Computed values

hydroxylated monoclinic ZrO2(001), with 7.5 bridging OH per nm², N atom (in C6H18N3Zr; bonded to 2 C and Zr, and to Zr of the surface) of the adsorbed product of the step O-H* + Zr(NMe2)4 → O-Zr(NMe2)3* + HNMe2, coverage 0.93 per nm² by HSE06 ΔSCF on r2SCAN+rVV10 geometries (remark: not checked against measurements; the product may have lower forms) => ΔBE(N 1s) relative to N bound to 2 C and Zr in Zr(NMe2)4(g) 0.03 eV